Simulation summary

Compound & Symmetry & Case & Theory & Remark & Result \\
\hline
HfO$_2$ (amorphous, 6.7 surface OH per nm²) & - & Hf atom (in C6H17HfN2O; bonded to O and 2 N, and to 3 O of the surface) of the adsorbed product of the step O-Hf(NEtMe)3* + H2O → O-Hf(NEtMe)2(OH)* + HNEtMe (earlier: Hf(NEtMe)4 binds at O-H and loses NEtMe as HNEtMe), surface concentration Γ = 0.84 nm⁻² & r2SCAN on r2SCAN+rVV10 geometries & one small patch, and a learned potential made the glass; the product may have lower forms & ground-state Bader charge of Hf 2.51 e; q$_{Bader}$(Hf) with the core hole (hole charge included) 2.59 e; Bader electrons gained by the adsorbate upon core-hole creation (overestimates the charge transfer) 0.29 \\
hafnon (HfSiO$_4$) & - & vacancy–boron complex ($\mathrm{V_{O}}$–$\mathrm{B_{Si}}$), charge +1, atom: Hf with 7 O at 1.99 to 2.26 Å, 2.3 Å from the defect & DFT-r2SCAN & - & ground-state Bader charge of Hf 2.69 e; defect-induced change in the Bader charge on hafnium -0.05 e \\
hexagonal La2O3 & P-3m1 & Hf on La's site next to Hf on La's site, charge 0, on the O site with 4 La at 2.37 to 2.45 Å, atom: Hf with 5 O at 2.06 to 2.13 Å, part of the defect & DFT-r2SCAN & - & ground-state Bader charge of Hf 2.12 e \\
hydroxylated m-ZrO$_2$($\bar{1}$11) slab with 4.5 bridge-bonded OH per nm² of surface & - & Hf atom (in C6H17HfN2O; bonded to 2 N and O, and to 2 O of the surface) of the adsorbed product of the step O-Hf(NEtMe)3* + H2O → O-Hf(NEtMe)2(OH)* + HNEtMe (earlier: Hf(NEtMe)4 binds at O-H and loses NEtMe as HNEtMe), surface concentration Γ = 0.75 nm⁻² & r2SCAN on r2SCAN+rVV10 geometries & the product may have lower forms & ground-state Bader charge of Hf 2.46 e; q$_{Bader}$(Hf) with the core hole (hole charge included) 2.53 e; Bader electrons gained by the adsorbate upon core-hole creation (overestimates the charge transfer) 0.39 \\
Si$_3$N$_4$(0001) (β phase, NH$_2$: 6.0 nm⁻², NH: 6.0 nm⁻²) & - & Hf atom (in a molecule with no bond to the surface; bonded to 3 N and 5 C) of intact adsorbed HfCp(NMe2)3, surface concentration Γ = 0.67 nm⁻² & r2SCAN on r2SCAN+rVV10 geometries & - & ground-state Bader charge of Hf 2.28 e; q$_{Bader}$(Hf) with the core hole (hole charge included) 2.23 e; Bader electrons gained by the adsorbate upon core-hole creation (overestimates the charge transfer) 0.06 \\
single Hf atom on suspended single-layer 1T-HfSe$_2$ with one V_Se in the top face & - & adsorbed state for incidence from below & r2SCAN+rVV10 & - & net Bader charge of Hf 1.05 e; m$_{Hirshfeld}$(Hf) 0.00 μB; net spin moment 0.0 μB; distance of closest approach between Hf and Se atoms 2.50 Å; minimum Hf-Hf distance 3.06 Å \\